DFT results

[r2SCAN ΔSCF on r2SCAN+rVV10 geometries] clean (10-10) surface of wurtzite ZnO, surface Zn atom (bonded to 3 O, and to O of the adsorbate; 0.1 Å above the adsorbate-free surface's top heavy atom) beside reacted acetic acid (split into C2H3O2 (on Zn) and H (on O)), coverage 0.75 per nm² (remark: other products may be lower): core-level Zn 2p3/2 binding-energy shift (relative to the substrate's own line) = -0.02 eV, initial-state part of the Zn 2p3/2 shift (relative to the substrate's own line) = -0.24 eV, final-state (screening) part of the Zn 2p3/2 shift (relative to the substrate's own line) = 0.22 eV